First-principles data

When a neutral Al-on-P antisite (AlP) (site 2 of 4) in Ga2AlNP2 (space group Cm) (36-atom cell, chemical potentials of the pure elements) is calculated with r2SCAN, the E_f is 2.12 eV. When MgZn4SeTe4 (space group Cm) is calculated with r2SCAN, the cell volume per atom is 28.3 A^3/atom.